Simulation summary

formula  system  functional  remark  result
the fifth transition state in the aqueous cleavage of the Si-O bond of Si(NH2)2(OH)-OSiH3 (a cluster model of silicon oxynitride) by water (helped by H3PO4)  3 further explicit waters, etchant at 1 mol/L, associative path; at this point: Si-O breaks  ωB97M-V/SMD//B3LYP-D4  -  Si-O Wiberg bond order (bond to the leaving group) 0.66; intrinsic atomic orbital charge on the central Si 1.84 e; intrinsic atomic orbital charge on the leaving O -1.02 e
amorphous Ga-Zn oxide (Ga:Zn = 5:1)  Ga atom (bonded to 5 O at 1.87 to 1.97 Å), defect-free, quenched sample 1  LAK on r2SCAN geometries  such values missed their lab check; a learned potential made the glass  quadrupole coupling C_Q of ⁷¹Ga -6.8 MHz